Simulation summary

## Pt2Al (I4/mmm)
r2SCAN results
density of states within about 0.2 eV of the Fermi level: 0.353 states/eV per atom

## AlGa6As6Sb (Cm), +1.6% (001) biaxial strain
PBEsol results
lattice constant a: 13.70 Å
lattice constant b: 4.136 Å
lattice constant c: 12.04 Å
density: 4.970 g/cm³
mean distance to the nearest neighbour: 2.485 Å
shortest distance from Ga to its first shell of neighbours: 2.472 Å

## gallium phosphide, +1% [110] uniaxial strain
r2SCAN results
electron effective mass: 0.31 electron masses
measured: unstrained GaP (zincblende, F-43m): electron mass = 0.35 m_e (X minimum)

## Ag2Cu3AuSn2 (Pm), +1% biaxial strain in the (001) plane
LDA results
volume: 16 Å³ per atom

## titanium dioxide (Fd-3m)
B3LYP results
calculated band gap: 5.2 eV
measured: TiO2 (phase not stated): band gap = 3.2 eV

## cristobalite-type boron arsenate, +1% (110) biaxial strain
PBEsol results
strain normal to the (110) plane: -0.660 %

## GaIn7Al4N12 (P3m1)
revPBE results
electron effective mass: 0.09 electron masses

## ZnSnO3 (P2/c), -3% biaxial strain in the (001) plane, other dimensions held
r2SCAN results
energy relative to the unstrained cell: 23.07 meV/atom
mean in-plane stress, positive in tension: -11.81 GPa